With r2SCAN+rVV10, we obtain for C5H4N2O5Pb(001) (space group No. 14) (top layer H (out of PbH2O), then H (out of PbH2O), O (out of CO2N), H (out of CHON), CON (out of CHON), C3O, CON (out of CO2N), H, PbHO (out of PbH2O), PbHO (out of PbH2O) and H) an outer atoms move out from slab middle (H) of -0.18 Å.
With r²SCAN, we obtain for Ba3Ag(021) (space group No. 63) (top layer Ba, then Ag) an outer atoms move out from slab middle (Ba) of -0.14 Å.
Calculations on orthorhombic Ni3Sn2(001) (top layer Sn, then 3 Ni) with r²SCAN yield an outer atoms move out from slab middle (Sn) of 0.12 Å.
Calculations on the (10-11) surface of CaBi2O6 (space group P-31m) (ending in O over O and Bi) with r²SCAN yield an outer atoms move out from slab middle (O) of -0.05 Å.